Calculated properties

compound, space group, case, functional, result, observed
thortveitite (scandium pyrosilicate), -, "Al_Si, sublattice concentration 1/6", DFT-PBE, "unit-cell parameter a 6.443 Å; lattice constant b 8.714 Å; c lattice constant 4.825 Å; ⟨dNN⟩ (dopant site, 4-fold coordination) 1.777 Å; relative variation of the volume per atom 1.458 %", -
TaAs2, C2/m, "Nb substituting for Ta, 16.7% Nb", DFT-PBEsol, "unit-cell parameter a 9.335 Å; lattice constant b 3.378 Å; c lattice constant 7.756 Å; ⟨dNN⟩ (dopant site, 11-fold coordination) 2.840 Å; relative variation of the volume per atom 0.071 %", -
MoCrS2Se2, P3m1, "P_S (next to 3 Mo), P doping level: 25%", rev-vdW-DF2, "unit-cell parameter a 3.195 Å; c lattice constant 12.23 Å; ⟨dNN⟩ (dopant site, 3-fold coordination) 2.405 Å; relative variation of the volume per atom -2.575 %", -
defect chalcopyrite zinc indium telluride, -, "Si_In (site 1 of 2), biaxial ε∥ = -1.6% on (001), doping level 1/10", DFT-PBE, "unit-cell parameter a 6.149 Å; c lattice constant 12.78 Å; ⟨dNN⟩ (dopant site, 4-fold coordination) 2.603 Å; relative variation of the volume per atom -0.231 %", -
Co3Sn2S2, R-3m, "Bi substituting for Sn (8-fold site), 1 in 8", DFT-PBEsol, "unit-cell parameter a 5.329 Å; c lattice constant 12.96 Å; ⟨dNN⟩ (dopant site, 8-fold coordination) 2.752 Å; relative variation of the volume per atom 1.277 %", -
PdAu2Cu5, P4/mmm, -, DFT-PBE, unit-cell parameter a 3.916 Å; c lattice constant 7.276 Å, -
SnGe3, P3m1, "In_Sn (site 2 of 2), In doping level: 12.5%", DFT-PBEsol, "unit-cell parameter a 4.160 Å; c lattice constant 13.70 Å; ⟨dNN⟩ (dopant site, 4-fold coordination) 2.586 Å; relative variation of the volume per atom -0.174 %", -
fcc calcium metal, Fm-3m, -, DFT-PBE, unit-cell parameter a 5.526 Å; mass per unit volume 1.578 g/cm³; mean nearest-neighbor separation 3.907 Å; mean interatomic distance between calcium and its 12 nearest neighbouring atoms 3.907 Å, "a = 5.57 Å (fcc, 298 K), density 1.54 g/cm³ (fcc, 293 K, macroscopic)"
Sb4Se3S3, P2/m, -, PBE+D3(BJ), "unit-cell parameter a 6.844 Å; lattice constant b 3.953 Å; c lattice constant 9.481 Å; mass per unit volume 5.464 g/cm³; mean nearest-neighbor separation 2.744 Å; ∠(a, c) of the conventional cell 103.7 degrees", -
TaNb3C4, Pmm2, -, DFT-PBEsol, unit-cell parameter a 3.121 Å; lattice constant b 10.67 Å; c lattice constant 5.406 Å, -
KWN2F, Pmmm, -, DFT (LDA), unit-cell parameter a 3.917 Å; lattice constant b 3.919 Å; c lattice constant 4.142 Å, -
Pt3GeSi, Cmcm, -, DFT-PBE, unit-cell parameter a 3.273 Å; lattice constant b 12.40 Å; c lattice constant 7.811 Å, -
HfZrSe3Te, P3m1, -, r2SCAN+D3(BJ), unit-cell parameter a 3.815 Å; c lattice constant 12.68 Å, -
Sn2SiGeC4, P-4m2, "Ga substituting for Sn, 1 in 8", DFT-PBEsol, "unit-cell parameter a 3.321 Å; c lattice constant 9.561 Å; ⟨dNN⟩ (dopant site, 4-fold coordination) 2.068 Å; relative variation of the volume per atom -1.313 %", -
HfVO4, Cmmm, -, DFT-PBEsol, unit-cell parameter a 6.527 Å; lattice constant b 6.589 Å; c lattice constant 3.081 Å, -
Ge2SiN4, I-42d, -, DFT-PBEsol, unit-cell parameter a 6.731 Å; c lattice constant 6.613 Å, -